GAM gives the point defect O_S (site 2 of 3) in lanthanum sulfide (LaS2) (Pnma) (1 out of 32) (remark: doubtful: it includes the strain energy of another functional's geometry) a substitution energy of -0.90 eV.
DFT-r2SCAN gives SrCu4As2 (P42/mnm) a density of states within about 0.4 eV of the Fermi level of 0.226 states/eV per atom.
revTPSS gives Ru8GeSi7 (P4/mmm) a density of states within about 0.4 eV of the Fermi level of 0.164 states/eV per atom.
DFT-r2SCAN gives NaGeSb (P63mc) a calculated band gap of 0.23 eV.